We ran PBE0-D3(BJ) on gaseous IrBr4 (remark: a ground state's spin is unsure) and found that its Ir-L bond length (L bound through Br) is 2.335 Å, its IAO net atomic charge on the central iridium atom is 0.80 e and its QTAIM charge on the central Ir is 0.80 e.